Calculated properties

[RPA on RPBE's orbitals, for r2SCAN's lowest face] ScRuAl [No. 129]: surface energy γ (RPA) = 1.00 J/m²
[RPA on RPBE's orbitals, for r2SCAN+rVV10's lowest face] Ru₂NbAl [No. 225]: surface energy γ (RPA) = 3.05 J/m²
[RPA on RPBE's orbitals, for r2SCAN+rVV10's lowest face] rocksalt BaO [No. 225]: surface energy γ (RPA) = 0.46 J/m²
[RPA on RPBE's orbitals, for r2SCAN's lowest face] CaZrSb [No. 129]: surface energy γ (RPA) = 0.58 J/m²
[RPA on RPBE's orbitals, for r2SCAN's lowest face] NbGeAs [No. 129]: surface energy γ (RPA) = 1.34 J/m²
[RPA on RPBE's orbitals, for r2SCAN's lowest face] PbPo [No. 225]: surface energy γ (RPA) = 0.35 J/m²
[RPA on RPBE's orbitals, for r2SCAN+rVV10's lowest face] chalcopyrite BeSiAs₂: surface energy γ (RPA) = 1.19 J/m²
[RPA on RPBE's orbitals, for r2SCAN's lowest face] V₆OsSi [No. 200]: surface energy γ (RPA) = 2.83 J/m²